Simulation summary

Within HSE, ScInS2 (space group P6_3/mmc, #194) (under biaxial strain of -4.5% in the (0001) plane, other dimensions fixed) is found to have an energy relative to the unstrained cell of 38.11 meV/atom and a mean in-plane stress, positive in tension of -6.586 GPa.

Within GGA-PBEsol, CaF2 (space group Fm-3m) (-0.75% uniaxial strain along [111]) is found to have an energy relative to the unstrained cell of 0.302 meV/atom and a uniaxial stress, positive in tension of -0.676 GPa.